Calculated properties

With HSE06 ΔSCF on r2SCAN+rVV10 geometries, we obtain for an O atom (in a molecule with no bond to the surface; bonded to C and Si; accepting an H bond from O; one of 2 alike) of intact adsorbed SiMe2(OMe)2 on α-cristobalite SiO₂ (101) with silanol number αOH = 4.9 nm⁻² (single silanols) (coverage 0.61 per nm²) (remark: its lab check passed, but had no case like this) a core-level O 1s binding energy (from the vacuum level of the adsorbate-free surface, calibrated to one measured line) of 538.14 eV and a core-level O 1s binding-energy shift (relative to the substrate's own line) of 0.18 eV.
With r2SCAN ΔSCF on r2SCAN+rVV10 geometries, we obtain for a surface O atom (bonded to 3 Hf, and to In of the adsorbate; 3.2 Å below the adsorbate-free surface's top heavy atom) beside intact adsorbed InMe3 on am-HfO₂ with a surface F concentration of 6.7 at./nm² (coverage 0.84 per nm²) (remark: its lab check passed, but had no case like this; one small patch, and a learned potential made the glass; the surface is metastable, as it has a lower form) a core-level O 1s binding energy (from the vacuum level of the adsorbate-free surface, calibrated to one measured line) of 536.15 eV, a core-level O 1s binding-energy shift (relative to the substrate's own line) of 0.52 eV, an initial-state part of the O 1s shift (relative to the substrate's own line) of 0.57 eV and a final-state (screening) part of the O 1s shift (relative to the substrate's own line) of -0.05 eV.
Calculations on a surface O atom (bonded to H and 2 Al, and to Al of the adsorbate; donating 2 H bonds to O; level with the adsorbate-free surface's top heavy atom; one of 3 alike) beside intact adsorbed AlI3 on hydroxylated α-Al₂O₃(0001) (15.3 bridging OH/nm²) (coverage 0.73 per nm²) with HSE06 ΔSCF on r2SCAN+rVV10 geometries (remark: its lab check passed, but had no case like this) yield a core-level O 1s binding energy (from the vacuum level of the adsorbate-free surface, calibrated to one measured line) of 536.22 eV and a core-level O 1s binding-energy shift (relative to the substrate's own line) of 2.06 eV.
Calculations on a surface O atom (bonded to H and 3 Zn; 0.1 Å below the adsorbate-free surface's top heavy atom) beside reacted acetylacetone (enol) (split into C5H7O2 (on Zn) and H (on O)) on adsorbate-free wurtzite-type ZnO(101̄0) (coverage 0.75 per nm²) with HSE06 ΔSCF on r2SCAN+rVV10 geometries (remark: other products may be lower) yield a core-level O 1s binding energy (from the vacuum level of the adsorbate-free surface, calibrated to one measured line) of 537.50 eV and a core-level O 1s binding-energy shift (relative to the substrate's own line) of 2.13 eV.
Calculations on a surface O atom (bonded to 2 Zr, and to Zr of the adsorbate; 0.4 Å below the adsorbate-free surface's top heavy atom) beside the adsorbed product of the step (O)2Zr(NEtMe)2* + H2O → (O)2Zr(NEtMe)(OH)* + HNEtMe (earlier: Zr(NEtMe)4 binds at O-H and loses NEtMe as HNEtMe, then the grafted group loses NEtMe as HNEtMe to another O-H) on hydroxylated m-ZrO₂(1̄11) at a bridging OH coverage of 4.5 nm⁻² (coverage 0.75 per nm²) with HSE06 ΔSCF on r2SCAN+rVV10 geometries (remark: its lab check passed, but had no case like this; the product may have lower forms) yield a core-level O 1s binding energy (from the vacuum level of the adsorbate-free surface, calibrated to one measured line) of 534.24 eV and a core-level O 1s binding-energy shift (relative to the substrate's own line) of -0.39 eV.
Calculations on a surface O atom (bonded to 2 Ti, and to Si of the adsorbate; 0.7 Å below the adsorbate-free surface's top heavy atom) beside intact adsorbed Si(nPr)Cl3 on hydroxylated anatase TiO2(001), with 4.7 terminal OH per nm² (coverage 0.78 per nm²) with r2SCAN ΔSCF on r2SCAN+rVV10 geometries (remark: its lab check passed, but had no case like this; the real surface's full reconstruction is left out) yield a core-level O 1s binding energy (from the vacuum level of the adsorbate-free surface, calibrated to one measured line) of 536.70 eV, a core-level O 1s binding-energy shift (relative to the substrate's own line) of 1.05 eV, an initial-state part of the O 1s shift (relative to the substrate's own line) of 0.30 eV and a final-state (screening) part of the O 1s shift (relative to the substrate's own line) of 0.75 eV.